* an isolated pair of neutral K and Zn atoms, lowest electronic state found, positive if the Zn end is positive: scalar-relativistic r²SCAN dipole moment with the atoms 1.8 Å apart -6.96 D, dipole moment with the atoms 2 Å apart -6.92 D, dipole moment with the atoms 2.2 Å apart -6.92 D, dipole moment with the atoms 2.4 Å apart 0.78 D, dipole moment with the atoms 2.6 Å apart 0.20 D, dipole moment with the atoms 2.8 Å apart -0.33 D
* beryllium–silver neutral-atom pair in isolation, positive sign corresponds to δ+ on Ag, lowest electronic state obtained: scalar-relativistic r²SCAN dipole moment with the atoms 0.125 Å apart 0.37 D, dipole moment with the atoms 0.15 Å apart 0.37 D, dipole moment with the atoms 0.2 Å apart 0.45 D, dipole moment with the atoms 0.25 Å apart -1.00 D, dipole moment with the atoms 0.3 Å apart -1.03 D, dipole moment with the atoms 0.35 Å apart -1.23 D
* gaseous Ru(NH2NH)Cp: ωB97X-D3(BJ) dipole moment 2.78 D
* neon–cobalt neutral-atom pair in isolation, positive sign corresponds to δ+ on Co, lowest electronic state obtained: scalar-relativistic r²SCAN dipole moment with the atoms 1.6 Å apart -2.79 D, dipole moment with the atoms 1.8 Å apart -2.28 D, dipole moment with the atoms 2 Å apart -1.81 D, dipole moment with the atoms 2.2 Å apart -1.39 D, dipole moment with the atoms 2.4 Å apart -1.03 D, dipole moment with the atoms 2.6 Å apart -0.74 D
* gaseous Ga(OMe)3, name: trimethoxogallium: ωB97M-V without VV10//ωB97X-D3(BJ) dipole moment 0.01 D
* gaseous Ir(C2H5)(acac)I(CO), acac: acetylacetonate: ωB97X-D3(BJ) dipole moment 6.50 D
* gaseous [LiI]2, name: lithium iodide dimer: ωB97M-V without VV10//ωB97X-D3(BJ) dipole moment 0.01 D
* gaseous TaF5(thf), name: pentafluoro(tetrahydrofuran)tantalum: ωB97M-V without VV10//ωB97X-D3(BJ) dipole moment 6.67 D
* hydrogen–vanadium neutral-atom pair in isolation, positive sign corresponds to δ+ on V, lowest electronic state obtained: scalar-relativistic r²SCAN dipole moment with the atoms 0.6 Å apart 0.89 D, dipole moment with the atoms 0.7 Å apart 1.07 D, dipole moment with the atoms 0.8 Å apart 1.17 D, dipole moment with the atoms 0.9 Å apart 1.22 D, dipole moment with the atoms 1 Å apart 1.24 D, dipole moment with the atoms 1.1 Å apart 1.30 D
* gaseous Si(nBu)(OMe)3: PBE0-D3(BJ) dipole moment 1.15 D, E_HOMO -7.78 eV, calculated HOMO-LUMO energy gap 7.58 eV, E_ZPE 660.0 kJ/mol, standard-state entropy at 298 K 543 J/(mol K), harmonic IR peak position of the most intense band 1147 cm^-1
* strontium–technetium neutral-atom pair in isolation, positive sign corresponds to δ+ on Tc, lowest electronic state obtained: scalar-relativistic r²SCAN dipole moment with the atoms 2.2 Å apart -4.32 D, dipole moment with the atoms 2.4 Å apart -3.72 D
* gaseous TaCl5(C2H4): PBE0-D3(BJ) dipole moment 2.12 D, E_HOMO -8.63 eV, calculated HOMO-LUMO energy gap 5.08 eV, E_ZPE 158.9 kJ/mol, standard-state entropy at 298 K 473 J/(mol K), harmonic IR peak position of the most intense band 362 cm^-1
* gaseous AlCl3(C2H4), name: trichloro(ethylene)aluminium: ωB97M-V without VV10//ωB97X-D3(BJ) dipole moment 4.12 D
* aluminum–lead neutral-atom pair in isolation, positive sign corresponds to δ+ on Pb, lowest electronic state obtained: scalar-relativistic r²SCAN dipole moment with the atoms 1.2 Å apart -0.01 D, dipole moment with the atoms 1.3 Å apart -0.05 D, dipole moment with the atoms 1.4 Å apart -0.10 D, dipole moment with the atoms 1.5 Å apart -0.19 D, dipole moment with the atoms 1.6 Å apart -0.29 D, dipole moment with the atoms 1.8 Å apart -0.50 D
* gaseous ZrF(OMe)3: PBE0-D3(BJ) dipole moment 2.77 D, E_HOMO -7.89 eV, calculated HOMO-LUMO energy gap 7.51 eV, E_ZPE 331.1 kJ/mol, standard-state entropy at 298 K 483 J/(mol K), harmonic IR peak position of the most intense band 1209 cm^-1
* gaseous Ir(EtCp), name: (ethylcyclopentadienyl)iridium: ωB97M-V without VV10//ωB97X-D3(BJ) dipole moment 0.64 D
* strontium–tungsten neutral-atom pair in isolation, positive sign corresponds to δ+ on W, lowest electronic state obtained: scalar-relativistic r²SCAN dipole moment with the atoms 0.35 Å apart -2.59 D, dipole moment with the atoms 0.4 Å apart -0.43 D, dipole moment with the atoms 0.45 Å apart 1.31 D, dipole moment with the atoms 0.5 Å apart -1.76 D, dipole moment with the atoms 0.6 Å apart -1.98 D, dipole moment with the atoms 0.7 Å apart -1.63 D
* gaseous SnMe2: PBE0-D3(BJ) dipole moment 0.28 D, E_HOMO -5.94 eV, calculated HOMO-LUMO energy gap 3.62 eV, E_ZPE 182.3 kJ/mol, standard-state entropy at 298 K 324 J/(mol K), harmonic IR peak position of the most intense band 479 cm^-1
* bromine–lead neutral-atom pair in isolation, positive sign corresponds to δ+ on Pb, lowest electronic state obtained: scalar-relativistic r²SCAN dipole moment with the atoms 1.4 Å apart -2.44 D, dipole moment with the atoms 1.5 Å apart -2.36 D, dipole moment with the atoms 1.6 Å apart -2.17 D, dipole moment with the atoms 1.8 Å apart -1.45 D, dipole moment with the atoms 2 Å apart -0.42 D, dipole moment with the atoms 2.2 Å apart 0.78 D
* gaseous SiFClI2, name: chlorofluorodiiodosilane: ωB97M-V without VV10//ωB97X-D3(BJ) dipole moment 0.91 D
* lithium–nickel neutral-atom pair in isolation, positive sign corresponds to δ+ on Ni, lowest electronic state obtained: scalar-relativistic r²SCAN dipole moment with the atoms 0.07 Å apart -0.56 D, dipole moment with the atoms 0.1 Å apart -0.73 D, dipole moment with the atoms 0.125 Å apart -0.77 D, dipole moment with the atoms 0.15 Å apart -0.79 D, dipole moment with the atoms 0.2 Å apart -0.86 D, dipole moment with the atoms 0.25 Å apart -0.99 D
* boron–barium neutral-atom pair in isolation, positive sign corresponds to δ+ on Ba, lowest electronic state obtained: scalar-relativistic r²SCAN dipole moment with the atoms 0.45 Å apart 3.23 D, dipole moment with the atoms 0.5 Å apart 2.99 D, dipole moment with the atoms 0.6 Å apart 0.56 D, dipole moment with the atoms 0.7 Å apart -0.88 D, dipole moment with the atoms 0.8 Å apart 0.22 D, dipole moment with the atoms 0.9 Å apart 0.85 D
* gaseous SiMe2Br2, name: dibromodimethylsilane: ωB97M-V without VV10//ωB97X-D3(BJ) dipole moment 2.36 D
* gaseous Al(NMe3)H3, from the crystal with space group R3m, 1 formula unit per primitive cell, hypothetical packing copied from the Ga analogue: rev-vdW-DF2 dipole moment 5.20 D, lowest normal-mode frequency (harmonic) 150 cm^-1, average Al–N bond length 2.065 Å